Calculated properties

Co4Cu3 [I4/mmm]
functional: r²SCAN
C13: 151.6 GPa
C33: 216.8 GPa
C44: 119.9 GPa
highest spin magnetic moment among all atomic sites: 1.902 μ_B
ν_H: 0.313
polycrystalline longitudinal elastic wave velocity v_l: 5.600 km s⁻¹

Ti3NbCoAl5 [P4mm]
functional: HSE
density of states N(E) averaged over approximately E_F ± 0.2 eV: 0.383 states/eV per atom

HfTaV2O8 [C2/m]
functional: PET-OMat-S (machine-learned potential)
remark: without LO-TO splitting
highest phonon wavenumber at q = 0 (without LO–TO splitting): 749 cm⁻¹

Sc2Ru4GaTl [P4/mmm]
functional: r²SCAN
average volume per atom: 15.9 Å^3/atom

Pb2Hg3ZnS6 [P3m1]
functional: B1WC
average volume per atom: 26.8 Å^3/atom

ZnCuMo2O8 [P-1], at 16 GPa
functional: GGA-PBEsol
average volume per atom: 9.8 Å^3/atom

Cd2Mg4Se3Te3 [P3m1]
functional: GGA-PBEsol
lowest zone-center optical phonon frequency (negative if imaginary): 20.74 cm⁻¹

Mg5La [P4/mmm]
functional: r²SCAN
ρ: 2.863 g/cm^3
nearest-neighbor distance averaged over all atoms: 3.141 Å
lattice parameter along the a axis: 3.564 Å
lattice parameter c: 11.89 Å
mean distance between the lanthanum site and the 14 closest atoms: 3.602 Å

In3Au2P5 [P4/mmm], on the lattice of In3Ga2P5
functional: HSE
density of states N(E) averaged over approximately E_F ± 0.2 eV: 0.346 states/eV per atom

ScVIr6 [P4/mmm]
functional: TPSS
remark: doubtful: it includes the strain energy of another functional's geometry
formation enthalpy: -0.56 eV atom⁻¹

MgHg4S5 [P3m1], P3m1 order with 10% unlike pairs
functional: SevenNet-0+D3(BJ) (machine-learned potential)
E_rel (reference: P3m1 ordering, 20% unlike pairs): -2.501 meV per atom

V6AlSn [P3]
functional: r²SCAN
average volume per atom: 14.4 Å^3/atom

HfGeSi2O8 [P3]
functional: r²SCAN
formation enthalpy: -2.82 eV atom⁻¹

OsIn3 [P42/mnm]
functional: BEEF-vdW
K_0: 86 GPa

Ti2NbSb [Ama2], -1.5% biaxial strain in the (001) plane
functional: PET-OMat-S (machine-learned potential)
energy relative to the unstrained structure: 3.808 meV per atom
mean in-plane stress (negative in compression): -2.321 GPa

SnCdTeSe [P4/mmm]
functional: HSE
remark: doubtful: it includes the strain energy of another functional's geometry
formation enthalpy: -0.36 eV atom⁻¹